Simulation summary

With LC-ωPBE-D3(BJ)/SMD//B3LYP-D4, we obtain for Si nitride Si-N bond cleavage by OH⁻ (Si(NH2)2(OH)-NHSiH3 cluster, aqueous phase) (plus 2 explicit H2O, etchant conc. 1 M, proceeding associatively) (remark: this method missed its lab check; the change with temperature is unreliable; ωB97M-V's Si-N barriers are far below those from measured etch rates) a log10 of the per-bond transition state theory rate in s⁻¹ at 80 °C in 1 M etchant of 1.8.
Calculations on the aqueous cleavage of the Ga-O bond of Ga(OH)2(H2O)-OSn(OH)3 (a cluster model of an oxide of In, Ga, Zn or Sn, such as IGZO or ITO) by acid hydrolysis with H3O⁺ (3 further explicit waters, etchant at 1 mol/L, hydrolysis) with r2SCAN-D4/SMD//B3LYP-D4 (remark: this method missed its lab check; the change with temperature is unreliable; a structure keeps a stray imaginary mode; the metal has fewer neighbors than in many solids, so may react far more easily than its film; the metal may hold too few waters; ωB97M-V's barriers on metals are below measured ones; forms with a further bridge, which can be much lower, were left out) yield a log10 of the per-bond transition state theory rate in s⁻¹ at 80 °C in 1 M etchant of 6.2 and a log10 of the per-bond transition state theory rate in s⁻¹ at 160 °C in 1 M etchant of 7.5.
Calculations on the aqueous-phase reaction of HF and H3O⁺ with the Si cluster model SiH2(OH)-SiH3 that breaks the Si–Si bond (3 more waters included explicitly, 1 mol dm⁻³ etchant with its components already associated, proceeds associatively) with PBE0-D3(BJ)/SMD//B3LYP-D4 (remark: this method missed its lab check; the change with temperature is unreliable) yield a base-10 logarithm of the per-bond Eyring rate in s⁻¹ at 80 °C and a pre-associated etchant concentration of 1 mol L⁻¹ of -4.2.
With LC-ωPBE-D3(BJ)/SMD//B3LYP-D4, we obtain for H3PO4 attack on the Hf-O bond of the cluster Hf(OH)3-OZr(OH)3 representing doped or mixed HfO2, aqueous phase (3 additional explicit water molecules, 1 M etchant, pathway in which the metal first binds the incoming group) (remark: this method missed its lab check; the change with temperature is unreliable; the metal has fewer neighbors than in many solids, so may react far more easily than its film; the metal may hold too few waters; ωB97M-V's barriers on metals are below measured ones; forms with a further bridge, which can be much lower, were left out) a log10 of the per-bond transition state theory rate in s⁻¹ at 80 °C in 1 M etchant of 3.8 and a log10 of the per-bond transition state theory rate in s⁻¹ at 160 °C in 1 M etchant of 5.4.